With PBEsol, we obtain for Ba-doped, O-deficient anatase TiO2 (1 Ba_Ti + 1 V_O in 16 f.u.) (energetically preferred among sampled configurations, mechanically free) (remark: the same calculation in r2SCAN+rVV10 missed its lab check; the rutile cell is partly reconstructed; the rutile cell can't hold a distortion that may lower it; the anatase cell is partly reconstructed; these methods wrongly put other TiO2 phases below rutile) an energy relative to rutile of -50.5 meV per formula unit.